We ran rev-vdW-DF2 on SiH2I2 adsorbed on Si-terminated IrSi(011) (axes b < a < c) precovered with 2.5 CH2CHCH2 per nm² (supercell area of 1.57 nm²) (remark: this method missed its lab check on clean surfaces; it may split as it lands; an adsorbed state may be short-lived; it binds differently on the clean surface) and found that its change in adsorption energy from the clean surface (positive if weaker) is 0.29 eV.

When HCOOH adsorbed on Ru(0001) precovered with 1.9 chd per nm² (1.59 nm² cell, chd: 1,3-cyclohexadiene) is calculated with rev-vdW-DF2 (remark: this method missed its lab check on clean surfaces; the clean surface's cell may differ in width), the change in adsorption energy from the clean surface (positive if weaker) is 0.06 eV.

We ran rev-vdW-DF2 on MoH2Cp2 adsorbed on Mo(110) precovered with 4.6 NH per nm² (1.75 nm² cell) (remark: this method missed its lab check on clean surfaces; an adsorbate's ring lies on the surface, and has nearly left its metal; an adsorbed state may be short-lived; it may split as it lands) and found that its change in adsorption energy from the clean surface (positive if weaker) is 0.64 eV.

When TiCpCl3 adsorbed on Al-terminated Al3Ti(110) precovered with 7.1 CH3 per nm² (supercell area of 1.4 nm²) is calculated with rev-vdW-DF2 (remark: this method missed its lab check on clean surfaces; an adsorbed state may be short-lived; the layer has a lower arrangement that the search missed; the layer is metastable; it binds differently on the clean surface), the change in adsorption energy from the clean surface (positive if weaker) is 0.46 eV.

We ran rev-vdW-DF2 on Rh(EtCp)(cod) adsorbed on Rh(211) precovered with 11.2 H per nm² (1.78 nm² cell, cod: 1,5-cyclooctadiene) (remark: this method missed its lab check on clean surfaces; an adsorbate's ring lies on the surface, and has nearly left its metal; an adsorbed state may be short-lived) and found that its change in adsorption energy from the clean surface (positive if weaker) is 0.92 eV.

When AlI3 on Al/Ni-terminated NiAl(110) at an EtCp precoverage of 3.0 per nm² (supercell area of 1.64 nm²) is calculated with r2SCAN+rVV10//rev-vdW-DF2 (remark: the same calculation in rev-vdW-DF2 missed its lab check on clean surfaces; an adsorbed state may be short-lived; it may split as it lands; the clean surface's cell may differ in width; it binds differently on the clean surface), the change in adsorption energy from the clean surface (positive if weaker) is 0.53 eV.

When MoOCl4 adsorbed on Si-terminated tetragonal MoSi2(112) precovered with 16.9 Si per nm² (1.24 nm² cell) is calculated with r2SCAN+rVV10//rev-vdW-DF2 (remark: the same calculation in rev-vdW-DF2 missed its lab check on clean surfaces; the surface itself rearranges; the layer rearranges into a lower form than its reference; it may split as it lands; the layer has a lower arrangement that the search missed), the change in adsorption energy from the clean surface (positive if weaker) is -0.14 eV.

We ran r2SCAN+rVV10//rev-vdW-DF2 on adsorbed H atom on CN-precovered Ir(111), CN precoverage 6.2 × 10¹⁴ cm⁻² (supercell area of 1.61 nm²) (remark: the same calculation in rev-vdW-DF2 missed its lab check on clean surfaces; the search may have missed a lower arrangement of the layer; the clean surface's cell may differ in width) and found that its change in adsorption energy from the clean surface (positive if weaker) is 0.38 eV.

We ran RPBE//rev-vdW-DF2 on adsorbed TiBr4 on the Si-terminated (111) surface of C54-phase TiSi2 at a CH3 precoverage of 8.8 nm⁻² (supercell area of 1.36 nm²) (remark: the same calculation in rev-vdW-DF2 missed its lab check on clean surfaces; the surface itself rearranges; an adsorbed state may be short-lived; may include a further rebuilding of the surface; it binds differently on the clean surface) and found that its change in adsorption energy from the clean surface (positive if weaker) is -0.42 eV.

We ran r2SCAN+rVV10//rev-vdW-DF2 on Al(CH3)3 adsorbed on Al/Co-terminated CoAl(110) precovered with 6.6 Cl per nm² (0.91 nm² cell) (remark: the same calculation in rev-vdW-DF2 missed its lab check on clean surfaces; an adsorbed state may be short-lived; it may split as it lands; the slab's lower magnetic state isn't used; it binds differently on the clean surface) and found that its change in adsorption energy from the clean surface (positive if weaker) is 1.18 eV.

We ran rev-vdW-DF2 on MoO2Br2* on Mo3Si(110) (Si-terminated) with 7.4 Cl per nm² pre-adsorbed (supercell area of 1.35 nm²) (remark: this method missed its lab check on clean surfaces; the layer rearranges into a higher form than its reference, and a lower one may exist; it may split as it lands; it binds differently on the clean surface) and found that its change in adsorption energy from the clean surface (positive if weaker) is 2.09 eV.

We ran RPBE//rev-vdW-DF2 on ScBr3(ads) on (Al,Sc)-terminated Al3Sc(111) with CH3(ads) already present at 8.6 nm⁻² (supercell area of 1.16 nm²) (remark: the same calculation in rev-vdW-DF2 missed its lab check on clean surfaces; the layer rearranges into a higher form than its reference, and a lower one may exist; it binds differently on the clean surface) and found that its change in adsorption energy from the clean surface (positive if weaker) is 1.17 eV.